DFT results

DFT-PBEsol gives Ga3AlN2P2 (space group P3m1) (+1.5% uniaxial strain along [11-20]) (remark: doubtful) a resistivity ρ at 300 K of 51.8 μΩ·cm.
DFT (r2SCAN) gives AlAg$_{6}$Zn (space group P$\bar{6}$m2, #187) a resistivity ρ at 300 K of 7.0 μΩ·cm.
DFT-PBEsol predicts that AlLaSi$_{2}$ (space group P$\bar{3}$m1, #164) has a resistivity ρ at 300 K of 25.6 μΩ·cm.
DFT (r2SCAN) gives AlTa$_{4}$Ge (space group I422, #97) a resistivity ρ at 300 K of 53.3 μΩ·cm.
DFT-PBEsol predicts that Ta4ZrRh (space group P4/mmm) has a resistivity ρ at 300 K of 34.0 μΩ·cm.
DFT (r2SCAN) predicts that V$_{3}$C$_{2}$ (space group R$\bar{3}$c, #167) has a resistivity ρ at 300 K of 57.8 μΩ·cm.
DFT (r2SCAN) gives ZrScP (space group P4/nmm, #129) a resistivity ρ at 300 K of 52.6 μΩ·cm.
DFT (r2SCAN) predicts that CuPtZr$_{4}$ (space group I422, #97) has a resistivity ρ at 300 K of 79.7 μΩ·cm.
DFT-PBEsol gives Ga$_{2}$InAuLa (space group Imm2, #44) a resistivity ρ at 300 K of 25.0 μΩ·cm.
DFT (r2SCAN) predicts that AlY$_{3}$N (space group Pm$\bar{3}$m, #221) has a resistivity ρ at 300 K of 25.4 μΩ·cm.
DFT-PBEsol predicts that Al$_{3}$Cu$_{2}$Rh (space group P$\bar{3}$m1, #164) has a resistivity ρ at 300 K of 8.4 μΩ·cm.
DFT (r2SCAN) predicts that Ti$_{5}$ZrC$_{6}$ (space group P$\bar{3}$m1, #164) has a resistivity ρ at 300 K of 14.8 μΩ·cm.
DFT-PBEsol predicts that Au$_{5}$Sr (space group P6/mmm, #191) (using the SrPt$_{5}$ cell parameters) has a resistivity ρ at 300 K of 13.9 μΩ·cm.
DFT-PBEsol predicts that NbTi$_{2}$ZrGe$_{2}$ (space group P4mm, #99) has a resistivity ρ at 300 K of 34.9 μΩ·cm.
DFT-PBEsol gives GaPtW$_{6}$ (space group Pm$\bar{3}$, #200) a resistivity ρ at 300 K of 39.4 μΩ·cm.
DFT (r2SCAN) gives Al$_{4}$Rh$_{3}$Cu (space group Pmmm, #47) a resistivity ρ at 300 K of 13.0 μΩ·cm.
DFT-PBEsol predicts that Ti$_{3}$N$_{2}$ (space group R$\bar{3}$c, #167) has a resistivity ρ at 300 K of 33.5 μΩ·cm.
When TiB2 (P6/mmm) is measured, the resistivity is 7 μΩ cm. DFT (r2SCAN) gives AlB2-type TiB$_{2}$ a resistivity ρ at 300 K of 6.8 μΩ·cm.
DFT-PBEsol predicts that WTiGe (space group I4mm, #107) has a resistivity ρ at 300 K of 41.7 μΩ·cm.
DFT-PBEsol predicts that In$_{2}$Rh$_{3}$Sc$_{2}$ (space group R$\bar{3}$m, #166) has a resistivity ρ at 300 K of 13.4 μΩ·cm.
DFT (r2SCAN) gives InZr$_{4}$GeN$_{2}$ (space group P$\bar{6}$m2, #187) a resistivity ρ at 300 K of 37.7 μΩ·cm.
DFT-PBEsol predicts that Y4AsS3 (space group I4/mmm) has a resistivity ρ at 300 K of 19.6 μΩ·cm.
DFT-PBEsol predicts that CuIr (space group I4$_{1}$/amd, #141) (using the IrRh cell parameters) has a resistivity ρ at 300 K of 26.0 μΩ·cm.
DFT (r2SCAN) gives Ga$_{4}$CuPt (space group P4/mmm, #123) a resistivity ρ at 300 K of 10.5 μΩ·cm.